Computed values

formula  symmetry  theory  atomic volume [Å³ per atom]
CuRb4KO2Se  P4/mmm  vdW-DF3-opt1  29
GaLaSeS  Pm  HSE06 hybrid DFT  24
InCu2Pd3  P-6m2  PET-OMat-S (machine-learned potential)  16
TaHf3O  Pm-3m  WC  17